First-principles data

| Crystal | Case | Functional | d(Si–Sn) for the bond to the leaving group [Å] | Imaginary-mode frequency νi (magnitude) [cm^-1] |
|---|---|---|---|---|
| second transition state in the aqueous oxidation of the Si-Sn bond of SiH2(OH)-SnH3 (a cluster model of SiGeSn) by peracetic acid | 3 further explicit waters, etchant at 1 mol/L, multistep oxidation; at this point: Sn-O forms, Si-Sn breaks, O-O breaks and H transfer | B3LYP-D4/C-PCM | 2.642 | 337 |